Calculated properties

crystal  case  method  remark  result
α-cristobalite SiO2(101) with 4.9 NH2 per nm²  Br atom (no bond to the surface; accepting 2 H bonds from N) of reacted HBr (split into Br (with no bond to the surface) and H (on N)), coverage 0.61 per nm²  HSE06 ΔSCF on r²SCAN+rVV10 geometries  its lab check passed, but had no case like this; one of several forms of this termination; the surface is metastable, as it has a lower form; other products may be lower  Br 3d5/2 binding energy (referenced to the vacuum level of the adsorbate-free surface, calibrated to one measured line) 71.39 eV
aqueous reaction In(OH)$_{2}$(H$_{2}$O)-OSi(OH)$_{3}$ + HCl (In–O cleavage, In silicate cluster model)  3 more waters included explicitly, 1 mol dm⁻³ etchant with its components already associated, metal first takes up the new ligand  LC-ωPBE-D3(BJ)/SMD//B3LYP-D4  this method missed its lab check; the metal has fewer neighbors than in many solids, so may react far more easily than its film; the metal may hold too few waters; ωB97M-V's barriers on metals are below measured ones; forms with a further bridge, which can be much lower, were left out  Δ‡G at 25 °C (greatest increase from the reactants or any preceding local minimum) 28.9 kJ/mol; per-bond log10 TST rate (rate in s⁻¹) for 1 M preassociated etchant at T = 25 °C 7.7
a free-standing (001) film of 6 cation layers cut from monoclinic (P21/c) HfO2  2×1 cell, bare, doped with 2 Lu for Hf and 1 O vacancy per 53 Å² cell, dopants in the second cation layer  one-shot HSE06 on r²SCAN+rVV10 orbitals and geometries  not checked against measurements; includes a move of the O vacancy to the surface; the k-mesh can miss a band edge; 4f levels left out  depth of the valence band maximum below the vacuum level of the face near the dopants 7.10 eV; ionization potential on the side away from the dopants 8.17 eV; surface electron affinity on the side of the slab closer to the dopants 2.48 eV; electron affinity χ on the far side of the film 3.55 eV; calculated energy band gap (counting any surface states) 4.62 eV
gaseous GeH2Br  name: bromogermyl radical  G0W0@ωB97X-D3(BJ)//ωB97X-D3(BJ)  not checked against measurements  binding energy of occupied level 1, counted from the highest, with levels of like energy grouped 8.9 eV; binding energy of occupied level 2, counted from the highest, with levels of like energy grouped 10.8 eV; binding energy of occupied level 3, counted from the highest, with levels of like energy grouped 11.0 eV; binding energy of occupied level 4, counted from the highest, with levels of like energy grouped 11.4 eV; binding energy of occupied level 5, counted from the highest, with levels of like energy grouped 12.4 eV; binding energy of occupied level 6, counted from the highest, with levels of like energy grouped 12.7 eV
amorphous In-Ga-Zn oxide (In:Ga:Zn = 2:3:1)  O atom (bonded to 3 Ga; to 3 Ga and 1 Zn without the defect; 2.38 Å from the defect) at an O vacancy holding one H (charge +1; as H on metal; the missing O was bonded to 3 In and 1 Ga; nearest metals In at 2.3 Å, In at 2.4 Å, Ga at 2.4 Å, In at 2.5 Å and Ga at 2.8 Å)  r2SCAN meta-GGA  such values missed their lab check; a learned potential made the glass  C_Q(¹⁷O) 5.79 MHz; EFG asymmetry parameter η 0.78
inward transport of fluorine atoms at the (100)-oriented molybdenum surface  10.1 F/nm² (8/cell), weakest-bound adatom, surface → subsurface (≤ 2.15 Å deep), most stable site of each, rest on the surface  RPBE on rescaled rev-vdW-DF2 geometries  not checked against measurements; a lower route may have been missed; the saddle leads to a state with another adatom moved  overall energy barrier without zero-point correction 4.31 eV
surface reaction HCOOH(ads) → COOH(ads) + H(ads) on Cp-covered Rh(111) (1.3 Cp nm⁻²)  A = 1.57 nm²  r²SCAN+rVV10//rev-vdW-DF2  the same calculation in rev-vdW-DF2 missed its lab check on clean surfaces' barriers; the slab's lower magnetic state isn't used; the clean surface's cell may differ in width; the clean surface's value is doubtful  transition-state destabilization relative to the clean surface, both energies referenced to the gas (positive = less stable) -0.09 eV
clean GaAs(110)  etch step (*As)2(*AsH)GaCl → the surface without it + GaCl(g) (GaCl leaving; once the site has reacted with 1 HCl), in-plane cell area of 1.35 nm²  r²SCAN+rVV10  -  ZPVE correction to the reaction energy with the products desorbed and separated -0.06 eV
CdF$_{2}$(111)  reaction Cd* + 2 F* + 2 CH3OH(g) → Cd vacancy + Cd(OCH3)2(g) + 2 HF(g) at a top Cd atom (originally bonded to 7 F), cell area 1.50 nm²  HSE06-D3(BJ)//r²SCAN+rVV10  r2SCAN+rVV10 missed its lab check on which materials etch  overall energy of reaction per atom etched 5.03 eV
amorphous ternary oxide containing indium and gallium in a mole ratio of 2 to 1  H atom (neighbours Ga at 1.77 Å (which has 4 O), In at 1.88 Å (5 O); nearest O at 2.21 and 2.34 Å) at interstitial H (charge -1; as H on metal; nearest metals Ga at 1.8 Å, In at 1.9 Å, Ga at 2.5 Å, Ga at 2.9 Å and Ga at 3.1 Å)  HSE06 on r²SCAN geometries  such values missed their lab check, which had only other elements; a learned potential made the glass; usually not the lowest form at this charge; the sign means little, as η is near 1  nuclear quadrupole coupling constant C_Q of ²H 0.039 MHz; EFG asymmetry parameter η 0.99
MgZnO$_{2}$ in space group Pmc2₁ with 3.12% Ce substitution on the Zn sublattice, 6.6×10²⁰ cm⁻³  ordered alloy, neutral dopants in a periodic supercell, undoped r2SCAN lattice parameters, without SOC  LAK on r²SCAN geometries  not checked against measurements  doping-induced energy shift of the lowest VBM sublevel, minority spin -0.076 eV; spectral weight of the lowest VBM-derived level (minority spin) 36 %; ΔE on doping, 2nd-lowest split VBM level (minority spin) 0.025 eV; minority-spin spectral weight of the second-lowest level of the split valence band edge 56 %
β-Si3N4(10-10) with 4.5 NH2 and 4.5 NH per nm²  band of the antisymmetric N-C stretch of CH3 bonded to N (3 modes per cell) at the reacting site after the step N-H* + Hf(NMe2)4 → N-Hf(NMe2)3* + HNMe2, 1.3 nm² cell  r²SCAN+rVV10  such values missed their lab check in r2SCAN+rVV10; the product may have lower forms  position of the band's lowest-lying mode in the harmonic approximation 1169 cm-1; harmonic wave number of the uppermost mode in the band 1179 cm-1